DFT results

crystal; space group; system; theory; remark; result
Tl2ClI; Amm2; uniaxially strained by -3% along [100]; DFT-LDA; -; "hole mass (harmonic mean over directions) 0.295 m_e; energy relative to the unstrained cell 1.304 meV/atom; uniaxial stress, positive in tension -0.442 GPa"
CdCuO2; P4/mmm; -; GGA-PBE; -; formation energy -0.65 eV per atom
Cs4Cr2O5; C2/c; -; PBE+U; -; "lattice constant a 7.782 Å; lattice constant b 18.05 Å; lattice constant c 7.734 Å; β of the conventional cell 104.1 °"
MgZnO2; P-4m2; +1% biaxial strain in the (001) plane; GGA-PBE; without LO-TO splitting; highest zone-center phonon 516 cm⁻¹